Simulation summary

Task: estimate the r2SCAN meta-GGA result for a Ga atom (bonded to 5 O; 2.93 Å from the defect) at an O vacancy holding one H (charge -1; as H on metal; the missing O was bonded to 2 Ga and 1 Zn; nearest metals Ga at 1.6 Å, Zn at 1.7 Å, Ga at 2.1 Å, Ga at 3.1 Å and Zn at 3.5 Å) in non-crystalline InGaZnO$_4$ formed by cooling at 3 kelvin per picosecond (remark: not checked against measurements; a learned potential made the glass; it may ionize in a larger cell; metals trap two of the electrons, and in HSE06 such forms are almost never as stable as charge +1; without the cell's charged background, about 0.2 eV higher per unit of positive charge; with the core hole its sign may differ).
Answer: Ga 1s binding energy shift in the initial-state approximation, relative to the Ga mean in the pristine film 0.00 eV and initial-state Ga 1s core-level binding energy shift relative to the same atom in the defect-free structure 0.05 eV